DFT results

r²SCAN run on O_i near the a-Al2O3/bixbyite In2O3(001) interface, 0.0 Å into the amorphous Al2O3 from interface 2, bonded to 1 Al + 1 In + 1 O at charge +2, bonded to 4 In at charge -2 (remark: one site in one model; a metastable level in HSE06; the glass itself may hold the carrier; the same calculation in HSE06 missed its lab check) finished: ε(+1/0) − E_VBM of bixbyite In2O3 = 0.63 eV